With r²SCAN ΔSCF on r²SCAN+rVV10 geometries, we obtain for a surface Rh atom (bonded to 9 Rh, and to C and Si of the adsorbate; 0.3 Å above the adsorbate-free surface's top heavy atom) beside reacted SiMe3Cl (split into C2H6Si (on Rh), CH3 (on Rh) and Cl (on Rh)) on clean Rh(111) (θ = 1.01 nm⁻²) (remark: its lab check passed, but had no case like this; other products may be lower) a core-level Rh 3d5/2 binding energy (from the Fermi level, calibrated to one measured line) of 307.31 eV, a core-level Rh 3d5/2 binding-energy shift (relative to the substrate's own line) of 0.09 eV, an initial-state part of the Rh 3d5/2 shift (relative to the substrate's own line) of -0.23 eV and a final-state (screening) part of the Rh 3d5/2 shift (relative to the substrate's own line) of 0.32 eV.